DFT results

* pristine NiSi(010) in the Pnma setting with b as the smallest lattice parameter, surface Ni atom (bonded to 5 Si, and to Ti of the adsorbate; 0.1 Å below the adsorbate-free surface's top heavy atom) beside reacted TiBr4 (split into Br3Ti (on Ni and Si) and Br (on Si)), adsorbed at a surface density of 0.89 × 10¹⁴ per cm²: r2SCAN ΔSCF on r2SCAN+rVV10 geometries (remark: its lab check passed, but had no case like this; the thin slab distorts; the surface is metastable, as it has a lower form; its calibration, in a metal, may not carry over; other products may be lower) Ni 2p3/2 core-level binding energy (CLBE, Fermi-level reference, aligned to one measured peak) 853.46 eV